Calculated properties

At the PET-MAD-S 1.6 (machine-learned potential) level, ordered Sn0.25Ge1.75C (space group #156) (remark: without LO-TO splitting) shows a highest-frequency Γ mode without LO–TO splitting of 706 cm-1.

At the r²SCAN level, Tl2HgSiSe4 (space group #121) ((100) biaxial strain, ε = +1.5%) (remark: without LO-TO splitting) shows a highest-frequency Γ mode without LO–TO splitting of 394 cm-1.

According to r²SCAN, YHOSe (space group #11) (-4.5% biaxial strain parallel to (001), zero out-of-plane strain) (remark: without LO-TO splitting) has a highest-frequency Γ mode without LO–TO splitting of 3645 cm-1.

According to MACE-MPA-0 (machine-learned potential), ZrTiNb2N4 (zirconium titanium niobium nitride) (space group #25) (remark: without LO-TO splitting) has a highest-frequency Γ mode without LO–TO splitting of 646 cm-1.